{"formula": "SnPt2Y(10-10) slab", "sg": "P6_3/mmc", "case": "t_film = 3.9 Å", "xc": "SOGGA", "average DOS within approximately ±0.2 eV of the Fermi level [states/eV per atom]": 0.741}
{"formula": "Pd2ZrO6", "sg": "P-31m", "xc": "DFT-PBEsol", "cell volume per atom [Å³ per atom]": 11.2}